Calculated properties

a-InGaO (In:Ga = 1:2), Ga atom (with a share of the trapped electrons; neighbours O at 1.84, 1.95 and 2.05 Å; nearest metal Ga at 2.63 Å; 1.49 Å from the defect) at an O vacancy (charge 0; the missing O was bonded to 3 Ga; nearest metals Ga at 1.5 Å, Ga at 1.5 Å, Ga at 2.4 Å, Ga at 3.0 Å and Ga at 3.0 Å)
functional: HSE06 on r2SCAN geometries
remark: such values missed their lab check; a learned potential made the glass
quadrupole coupling C_Q of ⁷¹Ga: -33.9 MHz
field-gradient asymmetry η: 0.43

iodine-doped In2O3 (Ia-3) containing 4.8×10²⁰ cm⁻³ of substitutional I_O (1.04% of that sublattice), periodic charge-neutral doping, pristine r2SCAN lattice constants, SOC not included
functional: TASK on r2SCAN geometries
remark: the same calculation in HSE06 missed its lab check
Fermi level above the valence band edge: 3.419 eV
rise of the absorption edge: 0.763 eV
optical effective mass of the electrons: 0.346 m_e
unscreened plasma energy: 1.38 eV

Ca-substituted polar orthorhombic Hf0.5Zr0.5O2 with Ca on 6.25% of cation sites and 3.12% of the O sites vacant to compensate it, coherent with the (001) plane of the polar phase at +2% biaxial strain, in its own most stable orientation, one SQS supercell (Hf15Zr15Ca2O62)
functional: r2SCAN+rVV10
mean Bader charge of Ca: 1.59 e
mean Bader charge of Hf: 2.72 e
mean Bader charge of Zr: 2.68 e
mean Bader charge of O: -1.36 e

Si(100)-(2×1), with one H on each dimer atom, C atom (in C5HCuF6O2; bonded to H and 2 C) of the adsorbed product of the step Si-H* + Cu(hfac)2 → Si-Cu(hfac)* + Hhfac, coverage 0.85 per nm²
functional: HSE06 ΔSCF on r2SCAN+rVV10 geometries
remark: its lab check passed, but had no case like this; the product may have lower forms
core-level C 1s binding energy (from the vacuum level of the adsorbate-free surface, calibrated to one measured line): 289.18 eV

OH-terminated α-cristobalite SiO2(101) with 4.9 single Si-OH groups per nm², band of the O-H stretch of hydrogen-bonded OH bonded to Si (one mode per cell) at the reacting site before the step O-Ru(C5H5)* + HCOOH → O-Ru(O2CH)* + CpH (earlier: RuCp2 binds at O-H and loses Cp as CpH), A_cell = 1.6 nm²
functional: r2SCAN+rVV10
remark: such values missed their lab check in r2SCAN+rVV10; rough for a hydrogen-bonded group
anharmonic wavenumber (Morse estimate): 3307 cm-1

a-GaZnO (Ga:Zn = 5:1), O atom (neighbours Ga at 1.82 Å (which has 4 O), Ga at 1.87 Å (4 O), Ga at 2.06 Å (5 O)), no defects, quench #3, broadening = 1 eV, energy calibrated to expt. ZnO peak
functional: LAK with a full core hole on r2SCAN geometries
remark: not checked against measurements; a learned potential made the glass
peak cross-section of the O K-edge absorption (1st of 2 peaks): 1.12 Mb
peak cross-section of the O K-edge absorption (2nd of 2 peaks): 1.03 Mb

reaction Me-amd* → CH3CNCH3* + CH3N* on Sc/Si-terminated ScSi(010) (axes c < a < b), Me-amd: N,N'-dimethylacetamidinate
functional: harmonic transition-state theory on rev-vdW-DF2
remark: this method missed its lab check on barriers; the surface itself rearranges; the barrier may be too low, as DFT didn't follow the whole path
log10 of the forward rate constant in s⁻¹ (200 °C): -4.0
log10 of the forward rate constant in s⁻¹ (300 °C): -1.2
log10 of the forward rate constant in s⁻¹ (400 °C): 0.8
log10 of the backward rate constant in s⁻¹ (300 °C, per site at unit coverages): 4.1

diffusion of the interstitial N along the coincidence interface of tetragonal MoSi2(110) with N-terminated wurtzite AlN(000-1), 4:9 lattice match, 0.1° rotation, strains of -2.8% and -3.1% in AlN
functional: DFT-PBEsol
remark: the same calculation in r2SCAN missed its lab check; an idealized interface
segregation energy from the same defect in bulk MoSi2 (negative if bound): -3.50 eV

amorphous indium gallium zinc oxide with an atomic ratio of In:Ga:Zn = 5:1:6, In atom (bonded to 5 O; 2.80 Å from the defect) at an O vacancy (charge 0; the missing O was bonded to 3 In and 1 Zn; nearest metals Zn at 1.6 Å, In at 2.1 Å, In at 2.3 Å, In at 2.8 Å and In at 2.9 Å)
functional: DFT-r2SCAN
remark: not checked against measurements; a learned potential made the glass; with the core hole its sign may differ
initial-state In 1s binding-energy shift (relative to its element's mean in the defect-free film): 0.40 eV
initial-state In 1s binding-energy shift (relative to the same atom without the defect): -0.02 eV

(0001) face of β-Si3N4 bearing 6.0 NH2 and 6.0 NH per 100 Å², reaction Al-N-H* + SiH2Cl2 → Al-N-SiH2Cl* + HCl (next cycle's ligand exchange; following N-H* + AlMe3 → N-AlMe2* + CH4 and then N-AlMe2* + NH3 → N-AlMe(NH2)* + CH4 and then N-AlMe(NH2)* + NH3 → N-Al(NH2)2* + CH4; the grafted Al is bonded to one N and two NH2 of the surface), lateral cell size 1.50 nm²
functional: RPBE//r2SCAN+rVV10
remark: not checked against measurements
adsorption energy before reaction (negative if bound): -0.51 eV
reaction energy (from the separated reactants to the separated products): 0.17 eV
reaction energy (from the separated reactants to the adsorbed products, before desorption): -0.13 eV
desorption energy of the gaseous product: 0.31 eV

an extra Ti atom in amorphous HfAl2O5, charge +4, Fermi level at mid-gap, mean over cells' lowest sites
functional: r2SCAN+rVV10 on r2SCAN geometries
remark: not checked against measurements; a learned potential made the glass; the glass settled further in some cells
solution energy (against bulk Ti): -3.26 eV
solution energy (against a free Ti atom): -8.14 eV

gaseous AlMe(CF3), name: methyl(trifluoromethyl)aluminium
functional: G0W0@ωB97X-D3(BJ)//ωB97X-D3(BJ)
remark: not checked against measurements
binding energy of occupied level 13 (counted from the highest, with levels of like energy grouped): 22.7 eV
binding energy of occupied level 14 (counted from the highest, with levels of like energy grouped): 37.4 eV
binding energy of occupied level 15 (counted from the highest, with levels of like energy grouped): 39.8 eV

4H-SiC (space group No. 186), Pt interstitial (Pt_i), 4H polytype, charge 0, atom: C with 3 Si at 1.78 to 1.90 Å and 1 Pt at 2.00 Å, 2.0 Å from the defect
functional: HSE06 ΔSCF on r2SCAN geometries
remark: such values missed their lab check
core-level C 1s binding-energy shift (relative to the same site in the perfect crystal): -0.75 eV
core-level C 1s binding-energy shift (relative to the mean over C's sites in the perfect crystal): -0.77 eV

gas-phase oxygen transfer Rh(hfac)(CO) + N2O → RhO(hfac)(CO) + N2, hfac: hexafluoroacetylacetonate
functional: r2SCAN-D4//ωB97X-D3(BJ)
remark: the same calculation in ωB97M-V missed its lab check on activation energies; a far lower saddle may exist
activation enthalpy at 298 K (from separated reactants, singlet path): 23.3 kJ/mol

ordered Mg0.5Zn0.5Se (space group No. 115), N interstitial (N_i), alloy with an ordered atomic arrangement
functional: r2SCAN+rVV10
remark: the spin is unsure; a lower state may be missing
unpaired electrons (charge +1): 2
unpaired electrons (charge 0): 1
unpaired electrons (charge -1): 0.0
local moment on the N atom (charge +1, in its PAW sphere): 0.63 μB
local moment on the N atom (charge 0, in its PAW sphere): 0.49 μB

TiO2 in the rutile structure with B on 1 of the Ti sites and F on 1 of the O sites in 16 formula units, most stable of the configurations tested, unstressed P1 structure, axes as in ideal rutile with a ≤ b
functional: DFT (LDA)
remark: the same calculation in r2SCAN+rVV10 missed its lab check; the rutile cell can't hold a distortion that may lower it; the cell is polar, so this may be a frozen ferroelectric's response; undoped rutile TiO2 comes out much too soft
soft-mode frequency along a: 82 cm-1
soft-mode frequency along b: 156 cm-1
soft-mode frequency along c: 92 cm-1
soft-mode share of the ionic permittivity along a: 0.16
soft-mode share of the ionic permittivity along b: 0.16
soft-mode share of the ionic permittivity along c: 0.20

a-InGaO (In:Ga = 3:1), O atom (bonded to 2 In and 1 Ga; 3.62 Å from the defect) at interstitial H (charge -1; as H on metal; nearest metals In at 1.7 Å, In at 2.0 Å, In at 3.0 Å, In at 3.3 Å and In at 3.4 Å)
functional: DFT-r2SCAN
remark: such values missed their lab check; a learned potential made the glass; usually not the lowest form at this charge
quadrupole coupling C_Q of ¹⁷O: 5.30 MHz
field-gradient asymmetry η: 0.45

substitutionally Hf-doped MgZnO2 (Pmc21), Hf_Mg on 3.12% of the Mg sites, 6.6×10²⁰ cm⁻³, neutral dopants arranged periodically in an ordered alloy, fixed undoped r2SCAN cell, without spin-orbit interaction
functional: TASK on r2SCAN geometries
remark: the same calculation in HSE06 missed its lab check
optical effective mass of the electrons: 0.509 m_e
unscreened plasma energy: 1.89 eV

wurtzite AlN (space group No. 186), vacancy-Zn pair (VAl–ZnAl), lowest-energy structure taken separately for each charge
functional: DFT-HSE06
remark: the pair may not be bound; not checked against measurements
change in formation energy at a hydrostatic volume change of -1.5% (charge -2, Fermi level at the valence band top): 166 meV
change in formation energy at a hydrostatic volume change of +1.5% (charge -2, Fermi level at the valence band top): -182 meV
change in formation energy at -2% biaxial strain in the (001) plane (charge -2, Fermi level at the valence band top): 719 meV
change in formation energy at +2% biaxial strain in the (001) plane (charge -2, Fermi level at the valence band top): -873 meV
change in formation energy at -1% strain under uniaxial stress along [100] in the most favourable orientation (charge -2, Fermi level at the valence band top): 131 meV
change in formation energy at +1% strain under uniaxial stress along [100] in the most favourable orientation (charge -2, Fermi level at the valence band top): -175 meV

amorphous SiO2 between TiN(001) electrodes with 1.7 more O per nm², O atom (bonded to 1 Si at 1.62 Å, 1 Al at 1.82 Å and 1 Ti at 2.23 Å; bonded to the added Al; 2.2 Å into the amorphous SiO2 from the electrode's outer plane) at Al on N's site (2.0 Å into the amorphous SiO2 from the electrode's outer plane) in a stack
functional: PBEsol ΔSCF on r2SCAN geometries
remark: atoms' shifts narrowly missed their lab check; one small model of the interface; atoms move off their sites; the oxide's binding energies are probably too high
core-level O 1s binding energy (from the Fermi level, calibrated to one measured line): 531.99 eV

one additional B atom incorporated in an amorphous W2N matrix, in one cell, at the most stable site, with nearby atoms W 2.14, W 2.21, W 2.32, W 2.34, W 2.37, W 2.59, W 2.60 Å away, without zero-point energy
functional: PBEsol on rescaled r2SCAN geometries
remark: not checked against measurements; a cell of the glass isn't fully settled; a learned potential made the glass
solution energy at the most stable site (per atom, from α-rhombohedral B): -1.13 eV

O_i in amorphous InGaZnO4 with a low mass density of 4.75 g/cm³, Fermi energy at E_C, chemical potential set by ½O2
functional: HSE06 (relaxed in HSE06)
remark: a learned potential made the glass; not checked against measurements, and a related check on crystals missed
standard deviation over sites of the formation energy (charge -1): 0.27 eV
standard deviation over sites of the formation energy (charge -2): 0.36 eV

GaF3(01-12) plus one GaF3 unit, reaction Ga* + F* + HNMe2(g) → Ga(NMe2)* + HF(g) at the added Ga atom (originally bonded to 6 F), A = 2.01 nm² per surface cell
functional: HSE06-D3(BJ)//r2SCAN+rVV10
remark: not checked against measurements; a state may be metastable
reaction energy of the ligand's uptake: -0.39 eV

Mg/Ta-codoped Hf0.5Zr0.5O2 in the antipolar Pbca phase, 3.12 cation% Mg and 6.25 cation% Ta, stress-free, Zr15Hf14Ta2MgO64 SQS supercell, one configuration
functional: HSE06 on r2SCAN+rVV10 geometries
remark: not checked against measurements
theoretical band gap (counting any defect levels): 5.28 eV